Simulation summary

When AgBS₂ [R3c] is calculated with r²SCAN, the c13 is 26.64 GPa, the c33 is 27.19 GPa, the c44 is 5.34 GPa, the median optical excitation energy is 6.221 eV and the Poisson's ratio (Voigt–Reuss–Hill average) is 0.378.
When Fe3Co5 [P3m1] is calculated with GGA-PBEsol, the c13 is 107.3 GPa, the c33 is 416.4 GPa, the c44 is 87.36 GPa, the maximum local spin moment is 2.091 Bohr magnetons, the Poisson's ratio (Voigt–Reuss–Hill average) is 0.291 and the longitudinal sound velocity vl (polycrystalline) is 6.327 km s⁻¹.
We ran GGA-PBEsol on Pd2InGa [P4/mmm] and found that its c13 is 123.0 GPa, its c33 is 180.1 GPa, its c44 is 47.85 GPa, its Poisson's ratio (Voigt–Reuss–Hill average) is 0.382, its longitudinal sound velocity vl (polycrystalline) is 4.288 km s⁻¹ and its transverse elastic wave velocity in the polycrystal is 1.877 km s⁻¹.
When MgLa₂Y [I-4m2] is calculated with GGA-PBEsol, the c13 is 24.67 GPa, the c33 is 52.70 GPa, the c44 is 26.40 GPa, the Poisson's ratio (Voigt–Reuss–Hill average) is 0.273, the longitudinal sound velocity vl (polycrystalline) is 3.333 km s⁻¹ and the transverse elastic wave velocity in the polycrystal is 1.864 km s⁻¹.
When Sr3Fe2SnO9 [P-3m1] is calculated with r²SCAN, the c13 is 100.2 GPa, the c33 is 302.2 GPa, the c44 is 93.61 GPa, the maximum local spin moment is 3.366 Bohr magnetons, the Poisson's ratio (Voigt–Reuss–Hill average) is 0.259 and the longitudinal sound velocity vl (polycrystalline) is 7.105 km s⁻¹.
When AcAt3 [P63/m] is calculated with GGA-PBEsol, the c13 is 20.75 GPa, the c33 is 35.17 GPa, the c44 is 18.85 GPa, the Poisson's ratio (Voigt–Reuss–Hill average) is 0.285, the longitudinal sound velocity vl (polycrystalline) is 2.139 km s⁻¹ and the transverse elastic wave velocity in the polycrystal is 1.172 km s⁻¹.
When NaGeP [P63mc] is calculated with GGA-PBEsol, the c13 is 17.94 GPa, the c33 is 61.38 GPa, the c44 is 17.68 GPa, the Poisson's ratio (Voigt–Reuss–Hill average) is 0.230, the longitudinal sound velocity vl (polycrystalline) is 4.939 km s⁻¹ and the transverse elastic wave velocity in the polycrystal is 2.926 km s⁻¹.
We ran GGA-PBEsol on VPt₇ [I4/mmm] and found that its c13 is 230.1 GPa, its c33 is 379.9 GPa, its c44 is 112.4 GPa, its maximum local spin moment is 0.589 Bohr magnetons, its Poisson's ratio (Voigt–Reuss–Hill average) is 0.346 and its longitudinal sound velocity vl (polycrystalline) is 4.538 km s⁻¹.